First-principles data

| formula | case | functional | remark | reorganisation energy λ for q = 0, starting at the q = -1 equilibrium geometry [eV] | S (q = 0, from the q = -1 geometry) | effective phonon frequency ħΩ for charge state 0 in the 0/-1 configuration coordinate diagram [meV] | reorganisation energy λ for q = -1, starting at the q = 0 equilibrium geometry [eV] | S (q = -1, from the q = 0 geometry) | effective phonon frequency ħΩ for charge state -1 in the 0/-1 configuration coordinate diagram [meV] |
|---|---|---|---|---|---|---|---|---|---|
| baddeleyite-type hafnium oxide | Co_Hf, spin-polarized, total moment 5 μB at charge state 0 and 4 μB at charge state -1 | HISS | the same atoms are lower as another defect; such values missed their lab check | 1.39 | 43 | 28 | 1.47 | 44 | 29 |